DFT results

Compound, Symmetry, System, Theory, Remark, Result
TaV2Rh3Ni6, No. 12, (100) in-plane biaxial strain of +4.5%, r2SCAN, -, DOS within ~0.4 eV of EF 0.943 states/eV per atom; energy difference ΔE with respect to the unstrained lattice 65.29 meV/atom; mean in-plane stress σ∥ (positive = tensile) 17.47 GPa
Li14MnCuO9, No. 143, (0001) in-plane biaxial strain of +1%, r2SCAN+rVV10, "doubtful: the run may have ended in a false, metastable or unconverged electronic or spin state", DOS within ~0.4 eV of EF 0.292 states/eV per atom; spin polarisation in the vicinity of the Fermi level -8.38 %; highest spin magnetic moment among all atomic sites 3.590 Bohr magnetons
Fe3Ga2Si4, No. 63, keeping the Fe3Al2Si4 lattice, HSE06, -, DOS within ~0.4 eV of EF 0.137 states/eV per atom
TaMnIr2, No. 47, at 6 GPa, r2SCAN, not the ground state, DOS within ~0.4 eV of EF 0.589 states/eV per atom; spin polarisation in the vicinity of the Fermi level -4.82 %; highest spin magnetic moment among all atomic sites 3.022 Bohr magnetons
CrRh, No. 38, -, r2SCAN, -, DOS within ~0.4 eV of EF 0.833 states/eV per atom; Voigt–Reuss–Hill shear modulus 114.4 GPa; Hill-averaged Young's modulus 301.7 GPa; Poisson's ratio from the Hill-averaged bulk and shear moduli 0.318; longitudinal acoustic velocity (polycrystalline average) 6.500 km/s; polycrystalline transverse sound velocity 3.355 km/s
Fe2NiZnC, P4/mmm, spins up-up-down, PBEsol, -, DOS within ~0.4 eV of EF 0.838 states/eV per atom; spin polarisation in the vicinity of the Fermi level -16.83 %; highest spin magnetic moment among all atomic sites 1.560 Bohr magnetons; energy referenced to the calculation started from parallel spins 11.55 meV per Fe atom
U4Te3O4, No. 139, [001] axis strained uniaxially by +3%, PBEsol, doubtful, DOS within ~0.4 eV of EF 1.772 states/eV per atom; spin polarisation in the vicinity of the Fermi level 93.56 %
Fe3In2B2, No. 65, ferromagnetic (001) planes stacked antiferromagnetically, r2SCAN, -, DOS within ~0.4 eV of EF 0.453 states/eV per atom; highest spin magnetic moment among all atomic sites 2.409 Bohr magnetons
CoRh3Bi4P4, No. 1, -3% biaxial (100) strain at constant perpendicular cell length, r2SCAN, "doubtful: the average over energy may be far from the value at the Fermi level itself, and can even change the other way", DOS within ~0.4 eV of EF 0.174 states/eV per atom
TlTeS, No. 14, -, r2SCAN, -, DOS within ~0.4 eV of EF 0.250 states/eV per atom
Ni3Sn2Bi, No. 63, -, r2SCAN, -, DOS within ~0.4 eV of EF 0.487 states/eV per atom
MnAu2Al, No. 47, keeping the MnAu2Ga lattice, PBEsol, -, DOS within ~0.4 eV of EF 0.515 states/eV per atom; highest spin magnetic moment among all atomic sites 3.712 Bohr magnetons